Calculated properties

compound & symmetry & functional & net magnetic moment [μB per atom] \\
\hline
trigonal LiSiC & P-3m1 & HSE06 & 0.00 \\
Ag2AuGe5P6 & I-42m & r²SCAN+rVV10 & 0.00 \\
orthorhombic HgP$_2$ (mercury phosphide) & Pna2$_1$ & r²SCAN+rVV10 & 0.00 \\
hexagonal TaBeB (tantalum beryllium boride) & P6$_3$/mmc & r2SCAN & 0.00 \\